Computed values

HSE06 + spin-orbit coupling run on AlSb/In₀.₁₂₅Al₀.₀₆₂₅Ga₀.₈₁₂₅Sb interface, strained to GaSb (001) finished: conduction band step from AlSb to In₀.₁₂₅Al₀.₀₆₂₅Ga₀.₈₁₂₅Sb = -0.450 eV, valence band step from In₀.₁₂₅Al₀.₀₆₂₅Ga₀.₈₁₂₅Sb to AlSb = -0.467 eV, calculated bandgap of AlSb = 1.456 eV, calculated bandgap of In₀.₁₂₅Al₀.₀₆₂₅Ga₀.₈₁₂₅Sb = 0.539 eV
r2SCAN+rVV10 run on monoclinic Li₃TaO₄(001)/orthorhombic MoO₃(100) interface finished: work of separation = 0.25 J/m2, shortest interfacial contact distance = 2.29 Å, interface dipole (ID) = -0.24 eV
r2SCAN+rVV10 run on Pm-3m SrTiO3(110) on F-43m AlP(110) finished: work of separation = 1.72 J/m2, shortest interfacial contact distance = 1.83 Å, interface dipole (ID) = -1.94 eV
r2SCAN run on CuAl on AlGaN2(0001) finished: interfacial energy per unit area (γ_int) = 1.52 J/m2